Calculated properties

crystal; theory; result
In2PSb (strain: −2%); golden rule on k·p from HSE with spin-orbit coupling, exact exchange interpolated by composition; spontaneous radiative recombination coefficient B 0.410 10⁻¹⁰ cm³/s
GaInSb2 (strain: −1.1%); VASP (HSE06, coarse mesh); "spontaneous radiative recombination coefficient B 1.03 10⁻¹⁰ cm³/s; log10 of the direct electron Auger coefficient Cn -26.74 cm⁶/s; energy offset of the lowest satellite valley (X or L) 0.277 eV"
Ga3InAs4 at +1.2% strain; golden rule on k·p from HSE with spin-orbit coupling, exact exchange interpolated by composition; spontaneous radiative recombination coefficient B 1.17 10⁻¹⁰ cm³/s
In2AsP (strain: −1%); golden rule on k·p from HSE with spin-orbit coupling, exact exchange interpolated by composition; spontaneous radiative recombination coefficient B 0.822 10⁻¹⁰ cm³/s